Within PBEsol, a neutral H interstitial in Hf3Co2Ni2Si5 (space group Pmm2) (24-atom cell, from the pure elements) is found to have a defect formation energy of 0.01 eV.
CoPtCu4 (10-10) (space group P-3m1) (slab thickness = 4.5 Å) was studied in LDA (remark: doubtful: it includes the strain energy of another functional's geometry), where its γ_surf equals 2.49 J m-2.
Within r2SCAN+rVV10, PdAg8 (space group I4/mmm) is found to have a density of electronic states g(E) within roughly 0.4 eV on either side of the Fermi level of 0.247 states/eV per atom.
Ca4AgAu3Pb8 (space group I-42m) was studied in PET-OMat-S (machine-learned potential) (remark: doubtful: it relaxed to a cell whose proportions differ from the given one's by over 8%), where its polycrystalline shear wave velocity equals 1.096 km s⁻¹ and its Debye temperature from elastic constants equals 122.2 K.